Computed values

compound; symmetry; system; method; remark; result
the reaction SiHCl3* → SiHCl2* + Cl* on Si-terminated C54-TiSi2(111); -; -; harmonic transition-state theory on r2SCAN+rVV10//rev-vdW-DF2; "the same calculation in rev-vdW-DF2 missed its lab check on barriers; a lower path, on which other bonds change too, may exist"; "log10(k_rev/s⁻¹) at 300 °C, per site at unit coverages 2.2; log10 of the reactive sticking probability at 300 °C -7.1"
2H-S2W; -; C incorporated on the S sublattice (C_S), 2H polytype, at the measured lattice, charge -2, atom: S with 3 W at 2.42 to 2.43 Å and 1 C at 2.80 Å, 2.8 Å from the defect; DFT (r2SCAN); -; "S Bader charge q (ground state) -0.70 e; Δq_Bader(S) relative to the pristine bulk -0.01 e"
thermal ALD of CoAl on Al/Co-terminated CoAl(110) using CoH(PF3)4, Al(CH3)2Cl and H2 in sequence; -; doses: 10 Pa for 2 s then 100 Pa for 10 s then 100 Pa for 10 s, with 5 s purges; a mean-field microkinetic model on r2SCAN+rVV10//rev-vdW-DF2 (worse than guessing on published processes); "this model missed its lab check; growth from the precursor alone may be false; the slab's lower magnetic state isn't used; no growth of CoAl, with solid AlF3 favoured; that may be false, as this functional puts deposition too far uphill; not yet steady"; "net growth per cycle (GPC) of Al at 300 °C 0.0076 atoms/nm²; net growth per cycle (GPC) of Co at 300 °C 0.0072 atoms/nm²"
bare Ru(0001) surface; -; "reaction HfCpCl3 → Hf(C5H5)Cl2* + Cl* (HfCpCl3 = trichloro(cyclopentadienyl)hafnium) at a full inhibitor layer of (dimethylamino)trimethylsilane (bound by SiMe3(NMe2) → SiC5H14N* + ½ H2; 1.9 per nm²), less one molecule per cell,, surface cell area 1.57 nm²"; rev-vdW-DF2//r2SCAN+rVV10; not checked against measurements; ΔE_rxn (separated reactants → adsorbed products) -2.38 eV
missing O atom near the interface of a GeO2 film on Ge(001); -; at a depth of 2.5 Å in amorphous GeO2 from interface 2, 2-fold coordinated by Ge; hybrid DFT (HSE06); one site in one model; "M_tot (spin) for charge state 0 0.00 μB; nearest Ge–Ge spacing across the vacancy for q = 0 2.62 Å"
amorphous SiOₓ with x = 1.5 (modelled as Si44O66); -; reaction Si-Si + NH3 → Si-NH2 + H-Si of one molecule with one Si-Si bond, at one 2.34 Å bond picked as typical, with the attacked Si bonded to 2 O and 2 Si, and the leaving Si to 4 Si at angles of 96°, 97° and 104° to the bond; PBE0-D3(BJ) on r2SCAN+rVV10 geometries; "not checked against measurements; the glass is a bond-switching model; other bonds change too"; energy of the molecular precursor state relative to the gas-phase molecule plus the empty glass -0.66 eV
the gas-phase dissociative ionization e⁻ + Ru(O)H → RuH + O⁺ + 2 e⁻; -; -; CCSD(T)//ωB97X-D3(BJ); "not checked against measurements; some of this molecule's thresholds have a large triples correction"; thermochemical threshold E_th(0 K) 18.49 eV
amorphous SiO2 with 4.1 Si-CH3 per nm²; -; "C atom (in C2H4O2; bonded to 2 O and C, and to C of the surface) of reacted acetic acid (turned into C3H7O2 (with CH3 from the slab, on Si)), coverage 0.69 per nm²"; HSE06 ΔSCF on r2SCAN+rVV10 geometries; "not checked against measurements; one small patch, and a learned potential made the glass; other products may be lower"; ΔE_B(C 1s) relative to C coordinated by 2 O and one C in AcOH gas -2.55 eV
gas-phase dissociative electron attachment e⁻ + Ta(NtBu)(NH2)2 → Ta(NtBu)(NH2) + NH2⁻; -; -; B2GP-PLYP-D3(BJ)//ωB97X-D3(BJ); "not checked against measurements; spin-contaminated"; thermochemical threshold E_th(0 K) 3.92 eV
zinc-blende AsIn; F-43m; interstitial H atom (H_i), [defect] = 1×10²⁰ cm⁻³, q = +1, ignoring scattering from mobile carriers; r2SCAN + T-matrix and Boltzmann transport; "this method missed its lab check on dopants that give free carriers; the defect's scattering is probably a little low; the host's gap nearly or wholly closes in this functional; rough, as an atom is too loosely held to be harmonic"; "average rate of phonon scattering by defects at 0.5 THz from bond-stiffness changes alone 0.30 ns⁻¹; average rate of phonon scattering by defects at 1 THz from bond-stiffness changes alone 26 ns⁻¹; average rate of phonon scattering by defects at 1.5 THz from bond-stiffness changes alone 45 ns⁻¹; average rate of phonon scattering by defects at 2 THz from bond-stiffness changes alone 30 ns⁻¹"
ceria (CeO2); Fm-3m; Ti on Ce's site; hybrid DFT (HSE06); "less sure for a partly filled d or f shell; r2SCAN misplaces the host's 4f levels; the host's gap may be too narrow; this method missed its lab check"; "(4+/3+) transition level above the valence band 0.69 eV; (4+/3+) transition level below the conduction band 2.94 eV; (3+/2+) triple donor level above the valence band 1.18 eV; (3+/2+) triple donor level below the conduction band 2.45 eV; (2+/0) transition level above the valence band 1.58 eV; (2+/0) transition level below the conduction band 2.05 eV"
diamond cubic Si; Fd-3m; Si–B complex (Si_i–B_Si), charge 0, spin 1/2, about Cs symmetry, nucleus: Si with 1 B at 1.98 Å and 3 Si at 2.36 to 2.53 Å, part of the defect, 1.98 Å from the atom with the most spin; PBEsol on HSE06 geometries; this charge is never the stable one; net unpaired spin inside the atomic Voronoi polyhedron 0.040 electrons
t-ZrO2:Ca (P42/nmc) with 3.12% Ca on the cation sublattice and 1.56% charge-compensating V_O on the O sublattice; -; in-plane lattice fixed to the polar phase's (001) plane at 0% biaxial strain, most stable orientation of this phase, one Zr31CaO63 special quasirandom structure; DFT (r2SCAN); not checked against measurements; "shortest pseudocubic lattice parameter 5.076 Å; intermediate pseudocubic lattice parameter 5.098 Å; pseudocubic long-axis length 5.288 Å"
gaseous Ni(Me-amd); -; name: (N,N'-dimethylacetamidinato)nickel; ωB97M-V//ωB97X-D3(BJ); not checked against measurements; adiabatic ionization potential 6.40 eV
amorphous InGaZnO_x (In/Ga/Zn molar ratio 1/4/1); -; "In atom (neighbours O at 2.09, 2.13, 2.15, 2.20 and 2.28 Å; nearest metal Zn at 3.10 Å; 7.05 Å from the defect) at an O vacancy holding one H (charge 0; as H on metal; the missing O was bonded to 1 In and 3 Ga; nearest metals Ga at 1.8 Å, Ga at 2.0 Å, Ga at 2.4 Å, In at 2.5 Å and Ga at 3.3 Å)"; DFT (r2SCAN); "a learned potential made the glass; this form is never the stable one in HSE06"; "s contribution to the local spin moment in the PAW sphere 0.005 electrons; p contribution to the atom's net spin in its projector augmented-wave (PAW) sphere 0.003 electrons; d-orbital spin population in the atom's PAW sphere 0.000 electrons"
the rock-salt ZrN(001) / fcc Cu(111) junction; -; listed from the bottom up, matched at 8:15 surface cells, strained by up to 1.3%, close-packed rows parallel; DFT (r2SCAN); an idealized interface; "interlayer spacing (between the lower ZrN and the upper Cu) 2.66 Å; minimum N-Cu distance between the bottom ZrN layer and the top Cu layer 2.23 Å; minimum Zr-Cu distance between the bottom ZrN layer and the top Cu layer 2.75 Å"